Simulation summary

With r2SCAN meta-GGA, we obtain for the InGaP2–SiTiO4 interface (remark: a learned potential made the glass; this method failed its lab check) a density of the insulating layer of 2.429 g/cm^3 and an insulator ε∞ of 2.849.
With r2SCAN meta-GGA, we obtain for the GaN–Sn0.9Hf0.1O1.22N0.52 interface (remark: a learned potential made the glass) a density of the insulating layer of 6.397 g/cm^3.
Calculations on the 4H-SiC–Be0.6Hf0.4O1.4 interface with r2SCAN meta-GGA (remark: a learned potential made the glass) yield a density of the insulating layer of 6.359 g/cm^3 and an insulator ε∞ of 3.496.
Calculations on the Si–Ta0.6Si0.4O2.3 interface with r2SCAN meta-GGA (remark: a learned potential made the glass; this method failed its lab check) yield a density of the insulating layer of 5.042 g/cm^3 and an insulator ε∞ of 3.119.
With r2SCAN meta-GGA, we obtain for the GaN–Si0.8Y0.2O1.63N0.18 interface (remark: a learned potential made the glass) a density of the insulating layer of 2.826 g/cm^3 and an insulator ε∞ of 2.561.
Calculations on the Si–Sc0.6Tb0.4O1.5 interface with r2SCAN meta-GGA (remark: a learned potential made the glass; this method failed its lab check) yield a density of the insulating layer of 5.551 g/cm^3 and an insulator ε∞ of 4.029.
With r2SCAN meta-GGA, we obtain for the 4H-SiC–ZrN0.36O1.45 interface (remark: a learned potential made the glass) a density of the insulating layer of 5.311 g/cm^3 and an insulator ε∞ of 5.245.
With r2SCAN meta-GGA, we obtain for the 4H-SiC–Hf0.8Sr0.2O1.31N0.33 interface (remark: a learned potential made the glass) a density of the insulating layer of 8.069 g/cm^3 and an insulator ε∞ of 4.310.
With r2SCAN meta-GGA, we obtain for the 4H-SiC–Sc0.6Ta0.4O1.9 interface (remark: a learned potential made the glass) a density of the insulating layer of 5.286 g/cm^3 and an insulator ε∞ of 3.928.
Calculations on the GaN–Sc0.7Zr0.3O1.65 interface with r2SCAN meta-GGA (remark: a learned potential made the glass) yield a density of the insulating layer of 4.135 g/cm^3 and an insulator ε∞ of 4.194.
Calculations on the InAs–Hf0.6Ga0.4O1.1N0.47 interface with r2SCAN meta-GGA (remark: a learned potential made the glass; this method failed its lab check) yield a density of the insulating layer of 7.846 g/cm^3 and an insulator ε∞ of 4.550.
With r2SCAN meta-GGA, we obtain for the GaN–Mg2Ta2O7 interface (remark: a learned potential made the glass) a density of the insulating layer of 5.993 g/cm^3 and an insulator ε∞ of 3.487.
Calculations on the GaN–Al0.5B0.5O1.09N0.27 interface with r2SCAN meta-GGA (remark: a learned potential made the glass) yield a density of the insulating layer of 2.304 g/cm^3 and an insulator ε∞ of 2.555.
Calculations on amorphous Ga0.7Ta0.3O1.54N0.17 on SiGe with r2SCAN meta-GGA (remark: a learned potential made the glass; this method failed its lab check) yield a density of the insulating layer of 5.856 g/cm^3 and an insulator ε∞ of 3.719.
Calculations on the GaN–Al0.5Y0.5O1.09N0.27 interface with r2SCAN meta-GGA (remark: a learned potential made the glass) yield a density of the insulating layer of 4.065 g/cm^3 and an insulator ε∞ of 3.612.
With r2SCAN meta-GGA, we obtain for amorphous Ge0.9La0.1O1.42N0.35 on Si3Ge (remark: a learned potential made the glass; this method failed its lab check) a density of the insulating layer of 4.255 g/cm^3 and an insulator ε∞ of 3.203.
Calculations on the single-layer MoS2–La2Sr2O5 interface with r2SCAN meta-GGA (remark: a learned potential made the glass; this method failed its lab check) yield a density of the insulating layer of 4.973 g/cm^3 and an insulator ε∞ of 3.597.
Calculations on the single-layer MoTe2–Hf0.6Sc0.4O1.8 interface with r2SCAN meta-GGA (remark: a learned potential made the glass; this method failed its lab check) yield a density of the insulating layer of 7.008 g/cm^3 and an insulator ε∞ of 4.088.
Calculations on the 4H-SiC–B0.6Hf0.4O1.03N0.44 interface with r2SCAN meta-GGA (remark: a learned potential made the glass) yield a density of the insulating layer of 5.275 g/cm^3 and an insulator ε∞ of 3.510.
Calculations on the Si–P2Zr2O9 interface with r2SCAN meta-GGA (remark: a learned potential made the glass; this method failed its lab check) yield a density of the insulating layer of 3.295 g/cm^3 and an insulator ε∞ of 2.894.
With r2SCAN meta-GGA, we obtain for the Ge–Y0.9Al0.1O1.5 interface (remark: a learned potential made the glass; this method failed its lab check) a density of the insulating layer of 4.790 g/cm^3 and an insulator ε∞ of 3.676.
With r2SCAN meta-GGA, we obtain for amorphous Mg0.7Si0.3O0.95N0.24 on GaN (remark: a learned potential made the glass) a density of the insulating layer of 2.810 g/cm^3 and an insulator ε∞ of 2.908.
Calculations on the GaN–Be0.7Zr0.3O1.3 interface with r2SCAN meta-GGA (remark: a learned potential made the glass) yield a density of the insulating layer of 3.835 g/cm^3 and an insulator ε∞ of 3.522.
With r2SCAN meta-GGA, we obtain for the single-layer WS2–GaN0.14O1.29 interface (remark: a learned potential made the glass; this method failed its lab check) a density of the insulating layer of 5.039 g/cm^3 and an insulator ε∞ of 3.616.
With r2SCAN meta-GGA, we obtain for the Ge–Hf0.6La0.4O1.8 interface (remark: a learned potential made the glass; this method failed its lab check) a density of the insulating layer of 7.774 g/cm^3 and an insulator ε∞ of 4.109.
Calculations on amorphous Hf0.6Ti0.4O2 on GaN with r2SCAN meta-GGA (remark: a learned potential made the glass) yield a density of the insulating layer of 6.734 g/cm^3 and an insulator ε∞ of 4.366.
Calculations on the GaN–Hf0.9Zn0.1O1.38N0.35 interface with r2SCAN meta-GGA (remark: a learned potential made the glass) yield a density of the insulating layer of 9.098 g/cm^3 and an insulator ε∞ of 4.719.
Calculations on the GaN–B0.9Sc0.1O1.5 interface with r2SCAN meta-GGA (remark: a learned potential made the glass) yield a density of the insulating layer of 1.759 g/cm^3 and an insulator ε∞ of 2.091.
Calculations on the GaN–Y0.8Sr0.2O1.02N0.25 interface with r2SCAN meta-GGA (remark: a learned potential made the glass) yield a density of the insulating layer of 4.740 g/cm^3 and an insulator ε∞ of 4.148.
Calculations on the single-layer MoS2–Er0.5Si0.5O1.27N0.32 interface with r2SCAN meta-GGA (remark: a learned potential made the glass; this method failed its lab check) yield a density of the insulating layer of 5.832 g/cm^3 and an insulator ε∞ of 3.307.
With r2SCAN meta-GGA, we obtain for the single-layer WSe2–La2Si2O7 interface (remark: a learned potential made the glass; this method failed its lab check) a density of the insulating layer of 4.480 g/cm^3 and an insulator ε∞ of 3.163.
Calculations on the GaN–SiN0.36O1.45 interface with r2SCAN meta-GGA (remark: a learned potential made the glass) yield a density of the insulating layer of 2.407 g/cm^3 and an insulator ε∞ of 2.474.